Formula; Space group; Case; Theory; Remark; Formation energy E_f [eV]
TaFe4In; F-43m, cubic; Ta_Fe^× defect, 24-atom cell, chemical potentials of the pure elements; rMS-RPBEl; doubtful: it includes the strain energy of another functional's geometry; 1.22
La2Zn7Ga; P-4m2, tetragonal; V_Zn^× defect (site 3 of 5), 30-atom cell, chemical potentials of the pure elements; rev-vdW-DF2; doubtful: it includes the strain energy of another functional's geometry; 0.97
CaYRhPd; F-43m, cubic; Pd_Ca^× defect, 32-atom cell, chemical potentials of the pure elements; PET-OMat-S (machine-learned potential); -; 0.79
Ga6PAs5; P31m; neutral As vacancy (site 1 of 2), 36-atom cell, from the pure elements; r²SCAN; doubtful; 3.46
Sr6AgIn; C2/m, monoclinic; In_Sr^× defect (13-fold site), 32-atom cell, chemical potentials of the pure elements; PET-MAD-S 1.6 (machine-learned potential); -; 0.19
Sc3Rh2Ag; P4/mmm, tetragonal; V_Sc^× defect (13-fold site), 24-atom cell, chemical potentials of the pure elements; PET-OMAD-S (machine-learned potential); -; 2.64
Ca2NH; Fd-3m; neutral Ca vacancy, 32-atom cell, from the pure elements; HSE; doubtful: it includes the strain energy of another functional's geometry; 4.79
TaW3Se6Te2; P-6m2, hexagonal; V_W^× defect (next to 6 Se), 36-atom cell, chemical potentials of the pure elements; r2SCAN+SOC; doubtful: it includes the strain energy of another functional's geometry; 4.49